Simulation summary

Crystal, Space group, Theory, Mean first-shell distance ⟨R⟩ for the Se site [Å]
Ba₂SrWSe₆, "C2/m, No. 12", HSE, 2.506
Lu2Si2Se7, C2/m, HSE, 2.261
In₂Ga₂Te₃Se₃, "Cm, No. 8", r2SCAN+D3(BJ), 2.524
C₈H₁₈N₂Se₄, "C2/m, No. 12", r2SCAN+D3(BJ), 1.830
NaBiW₂Se₈, "C2/m, No. 12", HSE, 2.514
K₂Se₅, "C2/m, No. 12", r²SCAN, 2.773
CuAgSe₃, "C2, No. 5", r²SCAN, 2.514